Computed values

Task: estimate the HSE06 result for the complex formed by a substitutional N impurity at the O site and a substitutional N impurity at the O site in monoclinic hafnium oxide (charge -1, spin 1/2, on the O site with 4 Hf at a mean 2.20 Å and the O site with 4 Hf at a mean 2.20 Å, about Ci symmetry, nucleus: O with 3 Hf at 2.04 to 2.12 Å, 4.29 Å from the atom with the most spin, mean of 2 alike) (remark: this charge is never the stable one).
Answer: ¹⁷O principal hyperfine coupling constant (smallest in magnitude) -1.25 MHz, ¹⁷O HFC principal value A_ii (second largest in magnitude) -1.33 MHz, principal component of A(¹⁷O) with the largest absolute value -3.57 MHz and core-polarization contribution to the ¹⁷O isotropic hyperfine coupling constant 0.53 MHz